Simulation summary

Task: estimate the DFT (r2SCAN) result for Zr5CuSn3 (P63/mcm).
Answer: density ρ 7.65 g/cm^3, formation energy ΔE_cp relative to the most competing phases -26 meV per atom, cohesion energy 5.28 eV atom⁻¹ and total DOS at the Fermi energy 0.75 per eV per atom

Task: estimate the r2SCAN+rVV10 result for the lithium dysprosium sulfide LiDyS₂ (No. 186).
Answer: density ρ 4.79 g/cm^3 and formation energy ΔE_cp relative to the most competing phases 28 meV per atom

Task: estimate the DFT (r2SCAN) result for sodium trifluorocuprate (No. 72).
Answer: density ρ 3.97 g/cm^3, formation energy ΔE_cp relative to the most competing phases 28 meV per atom and cohesion energy 3.81 eV atom⁻¹

Q: What does r2SCAN+rVV10 give for Fe₂CoIr intermetallic (No. 123)?
A: The density ρ is 12.18 g/cm^3, the formation energy ΔE_cp relative to the most competing phases is 25 meV per atom, the cohesion energy is 5.79 eV atom⁻¹ and the total DOS at the Fermi energy is 0.36 per eV per atom.

Q: What does DFT (r2SCAN) give for AgCuF3 (Imma)?
A: The density ρ is 6.25 g/cm^3, the cohesion energy is 3.43 eV atom⁻¹ and the total DOS at the Fermi energy is 0.214 per eV per atom.

Task: estimate the r2SCAN+rVV10 result for chalcopyrite AgAlSe2 (I-42d).
Answer: density ρ 5.01 g/cm^3, formation energy ΔE_cp relative to the most competing phases -44 meV per atom and cohesion energy 3.79 eV atom⁻¹
In the lab, it shows a density of 5.07 g/cm³ (chalcopyrite, X-ray).

Task: estimate the r2SCAN+U result for Ba2MnTcO6 (R3m).
Answer: density ρ 6.53 g/cm^3 and formation energy ΔE_cp relative to the most competing phases -3 meV per atom

Task: estimate the DFT-PBE result for the scandium magnesium silicide ScMgSi (No. 62).
Answer: density ρ 2.82 g/cm^3, formation energy ΔE_cp relative to the most competing phases 79 meV per atom, cohesion energy 3.87 eV atom⁻¹ and total DOS at the Fermi energy 0.74 per eV per atom